First-principles data

SrCaLa2Pt8 (space group C2/m) / BLYP / theoretical E_gap: 0.00 eV
TiV2SnS8 (space group P2/m, no. 10) / rVV10 / formation energy from the elements: -0.90 eV/atom